Computed values

With MACE-MPA-0 (machine-learned potential), we obtain for Sr2BiTaO6 (Amm2) a volume of 24.3 Å³/atom.